Calculated properties

P4ON6 [Pnnm], electron carriers by HSE06 + spin-orbit coupling => Seebeck coefficient at 600 K and a carrier concentration of 1e+18 cm⁻³ -641 μV/K, Seebeck coefficient at 600 K and a carrier concentration of 1e+19 cm⁻³ -443 μV/K, Seebeck coefficient at 600 K and a carrier concentration of 1e+20 cm⁻³ -248 μV/K, Seebeck coefficient at 600 K and a carrier concentration of 1e+21 cm⁻³ -84 μV/K
LaZnAsO [R-3m], temperature: 600 K by DFT-r2SCAN => a-axis κph within one 100 nm crystallite 2.8 W m⁻¹ K⁻¹, grain-interior phonon thermal conductivity parallel to b at 100 nm grain size 2.8 W m⁻¹ K⁻¹, κL ∥ c (within one 100 nm grain) 1.4 W m⁻¹ K⁻¹
Sr5CaAl2O8F2 [Fmm2], electron carriers by HSE06 + spin-orbit coupling => Seebeck coefficient at 300 K and a carrier concentration of 1e+18 cm⁻³ -378 μV/K, Seebeck coefficient at 300 K and a carrier concentration of 1e+19 cm⁻³ -190 μV/K, Seebeck coefficient at 300 K and a carrier concentration of 1e+20 cm⁻³ -56 μV/K
AgGaGeSe4 [I-4] by r²SCAN+rVV10 and r²SCAN => elastic tensor component C11 55.0 GPa, elastic tensor component C12 20.1 GPa, elastic tensor component C13 34.5 GPa, elastic tensor component C33 51.3 GPa, elastic tensor component C44 25.7 GPa, elastic tensor component C66 19.3 GPa
Ba3Ga3TaSi2O14 [P321], valence-band holes by HSE06 + spin-orbit coupling => maximum S²σ/τ at 300 K 7.2 ×10¹⁰ W/(m K² s), maximum S²σ/τ at 600 K 7.6 ×10¹⁰ W/(m K² s), maximum S²σ/τ at 900 K 7.6 ×10¹⁰ W/(m K² s)
Bi2NiAlO6 [R3] by r²SCAN+U and HSE06 => largest longitudinal component of the piezoelectric stress tensor in any direction 2.40 C/m², largest longitudinal piezoelectric charge coefficient 12.5 pC/N, maximum shear piezoelectric coefficient d 20.2 pC/N, hydrostatic d coefficient magnitude 15.3 pC/N, maximum longitudinal piezoelectric voltage coefficient g33* 46.6 mV m/N, largest electromechanical coupling k_t² 11.9 %
Ba2Zr3S8 [C2/m] by r²SCAN+rVV10 and r²SCAN => effective LO phonon energy ħω_LO 36 meV
RbGdO2 [R-3m] by DFT-r2SCAN => formation enthalpy -2.86 eV atom⁻¹
Li2NbF6 [P-31m] by DFT-r2SCAN => formation enthalpy -3.26 eV atom⁻¹
Au2Se [P4/nmm], at 300 K by r²SCAN+rVV10 => κL along a 1.9 W m⁻¹ K⁻¹, κL,b 1.9 W m⁻¹ K⁻¹, κ_lat (c axis) 0.60 W m⁻¹ K⁻¹
Sr6ScRu2O12 [C2/m] by DFT-r2SCAN => minimum Ru–O interatomic distance 1.92 Å, minimum Sc–O interatomic distance 2.04 Å, minimum Sr–O interatomic distance 2.38 Å
Li2In2SiS6 [Cc] by DFT-r2SCAN => highest phonon frequency ω_max 581 cm^-1, maximum ωLO(Γ) 575 cm^-1, mean phonon frequency 240 cm^-1, TD derived from the average phonon frequency 460 K, maximum phonon gap 101 cm^-1, zero-point energy 44.6 meV/atom